| crystal | system | theory | remark | result |
|---|---|---|---|---|
| (110) MgF2 surface | ligand transfer F* + Si(CH3)3(NMe2) → NMe2* + SiF(CH3)3, which hands NMe2 to a top Mg atom (originally bonded to 5 F), lateral cell area of 1.58 nm² | r²SCAN+rVV10 | - | transition-state Bader charge of the reacting F atom -0.92 e; transition-state Bader charge of the reacting Si atom 2.98 e; transition-state Bader charge of the reacting N atom -1.24 e |
| β-ZrF4(100) decorated with a single ZrF4 unit | ligand transfer F* + AlCl3 → Cl* + AlFCl2, which hands Cl to the added Zr atom (originally bonded to 6 F), lateral cell area of 1.54 nm² | r²SCAN+rVV10 | - | transition-state Bader charge of the reacting F atom -0.83 e; transition-state Bader charge of the reacting Al atom 2.55 e; transition-state Bader charge of the reacting Cl atom -0.71 e |
| (111) CaF2 surface | ligand transfer F* + Sn(acac)2 → acac* + SnF(acac), which hands acac to a top Ca atom (originally bonded to 7 F), lateral cell area of 1.52 nm² | r²SCAN+rVV10 | - | transition-state Bader charge of the reacting F atom -0.80 e; transition-state Bader charge of the reacting Sn atom 1.48 e |
| amorphous AlOF | ligand transfer F* + NbCl5 → Cl* + NbFCl4, which hands Cl to a top Al atom (originally bonded to 4 F and 2 O), lateral cell area of 1.39 nm² | r²SCAN+rVV10 | one site of one small amorphous model; the starting site has a lower form | transition-state Bader charge of the reacting F atom -0.83 e; transition-state Bader charge of the reacting Nb atom 2.48 e; transition-state Bader charge of the reacting Cl atom -0.80 e |